First-principles data

1. (0001) face of alpha-quartz SiO2 bearing 9.7 geminal silanols per square nanometer, etch step (*O)SiF3 + PF5(g) → *OPF4 + SiF4(g) (PF5 breaking the last Si-O back bond; once the site has reacted with 1 HF), lateral cell size: 1.44 nm²: rev-vdW-DF2//r2SCAN+rVV10 (remark: r2SCAN+rVV10 missed its lab check on barriers; the saddle covers only part of the step) E_a (from the adsorbed state) 3.09 eV, transition-state energy relative to the separated reactants 2.90 eV
2. Si(100)-(2×1) with one Si–OH and one Si–H per dimer and all Si–OH sites along the same edge of the row, reaction MoO2Cl2 → MoOCl2(H)* + O* (in which the surface's Si-Si bond parts, with what it took from the surface in brackets), 1.18 nm² periodic slab model: optB88-vdW//r2SCAN+rVV10 (remark: r2SCAN+rVV10 missed its lab check on barriers) activation barrier relative to the adsorbed state 1.24 eV, transition-state energy relative to the separated reactants 0.27 eV